Formula, Symmetry, System, Theory, Remark, Formation energy [eV per atom]
NaLi2F3, P2/m, -, PW91, doubtful: it includes the strain energy of another functional's geometry, -2.83
TaSi6C7, R3m, -, GGA-PBE, doubtful: it includes the strain energy of another functional's geometry, -0.14
MoReS2Se2, P3m1, -, GGA-PBEsol, doubtful: it includes the strain energy of another functional's geometry, -0.51
RuCoVSi6, P3m1, -, GGA-PBE, -, -0.27
RbLiNb2O6, R3, -, WC, doubtful: it includes the strain energy of another functional's geometry, -2.59
Y2Sc2InN5, R3m, -, SevenNet-l3i5 (machine-learned potential), -, -1.39
cadmium zirconate, R3c, -, GGA-PBEsol, -, -2.49
GeSnO4, P21, -, GGA-PBE, -, -1.45
InB2N3, P3m1, -, LDA, doubtful: it includes the strain energy of another functional's geometry, -0.27
half-Heusler TaFeSb, -, -, WC, -, -0.26
InGaNSb, P3m1, -, PET-OMat-S (machine-learned potential), -, 0.12
Y2CoSn8, P4/mmm, -, LDA, doubtful: it includes the strain energy of another functional's geometry, -0.34
RuCoNiSi6, P3m1, -, SCAN, doubtful: it includes the strain energy of another functional's geometry, -0.37
CdZn2STe2, Cm, -, GGA-PBEsol, -, -0.48
TiIrO4, Cmmm, -, LDA, -, -2.32
Li3SI, R3, -, GGA-PBE, -, -1.28
BaAl2ZrO6, P4/mmm, -, WC, -, -2.95
VPt2Te6, -, two-dimensional structure, GGA-PBEsol, doubtful: it includes the strain energy of another functional's geometry, -0.19
Ti2PtCu, P4mm, -, GGA-PBEsol, -, -0.50
SrAl2PbO6, I-42m, -, MACE-MPA-0+D3(BJ) (machine-learned potential), -, -2.54
Hf2ZrS3Se3, P3m1, -, LDA, doubtful: it includes the strain energy of another functional's geometry, -1.51
ZnCd5Te6, P31m, -, SCAN, doubtful: it includes the strain energy of another functional's geometry, -0.47
InSn3, Fm-3m, -, PET-MAD-S 1.6 (machine-learned potential), -, 0.18
TiNbWC3, P3m1, -, MACE-MPA-0 (machine-learned potential), -, -0.48
Ti4CoNi, F-43m, -, GGA-PBE, -, -0.29
Cs2BrCl, P4/mmm, -, GGA-PBEsol, -, -1.96
Pt7NiGe2Si6, Pm, -, SevenNet-0 (machine-learned potential), -, -0.61
LaTiO3, P3m1, -, GGA-PBE, doubtful: it includes the strain energy of another functional's geometry, -2.82
V2NbN3, P-3m1, -, GGA-PBEsol, -, -1.17
AuGaNBr, R3m, -, GGA-PBEsol, -, 0.15
HfSiC2, P3m1, -, SCAN, doubtful: it includes the strain energy of another functional's geometry, 0.30
Sr3Mn2O7, I4/mmm, -, revPBE, -, -2.37